Calculations on CCoInSc2 (P4/mmm) with r2SCAN meta-GGA yield a plasma frequency of 2.89 eV, a rms Fermi velocity of 3.24 ×10⁵ m/s, a resistivity times mean free path of 20.5 ×10⁻¹⁶ Ω m², a lowest plasma frequency of 2.69 eV, a highest plasma frequency of 3.26 eV and a resistivity times mean free path along best axis of 14.9 ×10⁻¹⁶ Ω m².
Calculations on GaHf6Zn (P4/mmm) with r2SCAN meta-GGA yield a states at the Fermi level of 0.86 per eV per atom.
Calculations on AgBaLaSe3 (Pnma) with r2SCAN+rVV10 yield a mean Bader charge (Ag) of 0.15 e, a mean Bader charge (Ba) of 1.44 e, a mean Bader charge (La) of 1.86 e and a mean Bader charge (Se) of -1.15 e.
With r2SCAN+rVV10, we obtain for BaSb2S4 (Cmcm) an elastic constant (C44) of 19.9 GPa, an elastic constant (C55) of 27.3 GPa and an elastic constant (C66) of 48.7 GPa.